DFT results

Within DFT (PBE), the (001) facet of Ag2 Li1 (space group P2/m, #10) (20.2 Å film) is found to have a density of states within about 0.2 eV of the Fermi level of 0.298 states/eV per atom.

The (11-20) surface of NbP (space group P-6m2) (8.2 Å film) was studied in MS2, where its density of states within about 0.2 eV of the Fermi level equals 0.493 states/eV per atom.